Computed values

PET-OMat-S (machine-learned potential) run on WN (P63mc), +2% uniaxial strain along [0001] (remark: doubtful) finished: energy relative to the unstrained cell = 7.266 meV/atom, uniaxial stress, positive in tension = 11.89 GPa
DFT (PBEsol) run on B3AlP3As (P3m1, trigonal) finished: density = 3.359 g/cm³, mean distance to the nearest neighbour = 2.031 Å, lattice constant a = 3.363 Å, lattice constant c = 11.47 Å, mean distance from the B site to its 4 nearest neighbours = 2.039 Å
SCAN run on LaSnAlTiO6 (F-43m, cubic), uniaxial [111] strain of +1% (remark: doubtful: the cell isn't fully relaxed) finished: volume = 11.4 Å³ per atom
DFT (PBE) run on CrCl3, sheet finished: net moment = 0.00 μB per atom